First-principles data

r2SCAN gives ZrTaV4 [F-43m, cubic] a length of lattice vector a of 7.217 Å.
PBEsol gives the (100) surface plane of CdHg2SSe2 [Cmc21, orthorhombic] (19.2 Å film) an E_surf of 0.18 J m⁻².
PBEsol predicts that WFe5Al4 [P4/mmm] has a transverse wave speed cT in a polycrystalline solid of 3.593 km/s and a θD^el of 523.8 K.
SG4 predicts that Pd2Bi [P-62m, hexagonal] has a DOS within ~0.4 eV of EF of 0.493 states/eV per atom.
HSE06+D3(BJ) predicts that a nanosheet of Ta2S [P4/nmm, tetragonal] (2 layers) has a DOS within ~0.2 eV of EF of 0.470 states/eV per atom.
LDA predicts that HfAgZn [P-6m2, hexagonal] (remark: doubtful: it includes the strain energy of another functional's geometry) has an enthalpy of formation of -0.14 eV per atom.
PBEsol gives a (110) film of Ti2VSn (about 12 Å thick (on the ordered crystal's own axes), with Pb for the outermost Sn) a calculated band gap of 0.00 eV.
r2SCAN+rVV10 gives a neutral H interstitial defect in RbScS2O8 [P-3, trigonal] (36-atom cell) a total spin moment ms of the cell of 1 μB and a maximum local spin moment of 0.818 μB.